Calculated properties

monoclinic aluminum molybdenum oxide (AlMoO4) (C2/m)
functional: r²SCAN
electronic permittivity: 6.03

MgCdZnP2 (P3m1)
functional: r²SCAN
electronic permittivity: 10.27
lowest optical vibration at Γ: 67 cm⁻¹
highest vibration at Γ, with the longitudinal shift: 356 cm⁻¹
mean frequency of the polar vibrations: 122 cm⁻¹

NaAlSiS4 (I-4)
functional: r²SCAN
electronic permittivity: 3.65
lowest optical vibration at Γ: 107 cm⁻¹
highest vibration at Γ, with the longitudinal shift: 604 cm⁻¹
mean frequency of the polar vibrations: 231 cm⁻¹

rhombohedral sodium vanadium oxide (NaVO3) (R3m)
functional: r²SCAN
electronic permittivity: 5.15
lowest optical vibration: 149 cm⁻¹
highest vibration at Γ, with the longitudinal shift: 936 cm⁻¹
frequency of Na in step with its own copies: 155 cm⁻¹

trigonal sodium vanadium fluoride (NaVF6) (P312)
functional: r²SCAN
electronic permittivity: 2.26
lowest optical vibration at Γ: 70 cm⁻¹
highest vibration at Γ, with the longitudinal shift: 769 cm⁻¹

tetragonal indium tin iodide (InSn2I5) (I4/mcm)
functional: r²SCAN
electronic permittivity: 7.91

triclinic K3SrB5O10 (P-1)
functional: r²SCAN
electronic permittivity: 2.44

RbNa2B3O6 (C2/c)
functional: r²SCAN
electronic permittivity: 2.32
lowest optical vibration: 42 cm⁻¹
highest vibration at Γ, with the longitudinal shift: 1560 cm⁻¹
polar coupling factor 1/ε∞ − 1/ε0: 0.311

trigonal kalsilite (KAlSiO4)
functional: r²SCAN
electronic permittivity: 2.36
lowest optical vibration at Γ: 19 cm⁻¹
highest vibration at Γ, with the longitudinal shift: 1130 cm⁻¹
mean frequency of the polar vibrations: 43 cm⁻¹

monoclinic magnesium phosphide (MgP4) (P21/c)
functional: r²SCAN
electronic permittivity: 9.24

rhombohedral RbAsF6 (R-3)
functional: r²SCAN
electronic permittivity: 1.97
lowest optical vibration at Γ: 68 cm⁻¹
highest vibration at Γ, with the longitudinal shift: 729 cm⁻¹

RbAlO2 (Fd-3m)
functional: r²SCAN
electronic permittivity: 2.66
lowest optical vibration at Γ: -130 cm⁻¹
highest vibration at Γ, with the longitudinal shift: 991 cm⁻¹